Formula & Case & Theory & Remark & Result \\
\hline
luzonite-type Ga$_3$AlAs$_4$ & Sr$_{\mathrm{Ga}}$, an ordered alloy & DD-RSH-CAM & this charge state isn't settled & d$_{min}$(Sr–As), q = +1 2.87 Å; off-center displacement of Sr (charge state +1) 0.75 Å \\
the reaction SiCl3* → SiCl2* + Cl* on Rh(100) & - & r2SCAN+rVV10//rev-vdW-DF2 & the same calculation in rev-vdW-DF2 missed its lab check & intrinsic activation energy of the surface step, from the adsorbed reactant 0.03 eV \\
aqueous complex formation ([Cu(C$_3$H$_4$N$_2$)$_2$(H$_2$O)$_4$]^2+ + C$_3$H$_4$N$_2$ = [Cu(C$_3$H$_4$N$_2$)$_3$(H$_2$O)$_2$]^2+ + 2 H$_2$O) & ligand, in any protonation state: imidazole & r2SCAN-D4/SMD//B3LYP-D4 with no outer waters & the same calculation in ωB97M-V/SMD missed its lab check; the method's mean absolute error on like measurements is 10.1 log units & lg K for complex formation at 25 °C 5.9 \\
hydroxylated α-cristobalite SiO$_2$(101) (single silanols, 4.9 OH/nm²) & V atom (in Cl2H2NV; bonded to N and 2 Cl, and to O of the surface) of the adsorbed product of the step O-VCl3* + NH3 → O-VCl2(NH2)* + HCl (earlier: VCl4 binds at O-H and loses Cl as HCl), coverage 0.61 per nm² & HSE06 ΔSCF on r2SCAN+rVV10 geometries & its lab check passed, but had no case like this; its calibration, in a metal, may not carry over; the product may have lower forms; less sure, as electrons probably drifted into a level that the hole pulls down; about the mean of a spin-split line; less sure for a transition metal in a compound & V 2p3/2 binding energy (referenced to the vacuum level of the adsorbate-free surface, calibrated to one measured line) 521.87 eV \\